{"compound": "In4Al2Sb3As3", "space_group": "P-4m2", "method": "PET-MAD-S 1.6 (machine-learned potential)", "remark": "without LO-TO splitting", "ω_max(Γ) [cm^-1]": 336}
{"compound": "intermetallic MnIr2Ga4", "space_group": "R-3m, no. 166", "method": "DFT (r2SCAN)", "remark": "without LO-TO splitting", "ω_max(Γ) [cm^-1]": 247}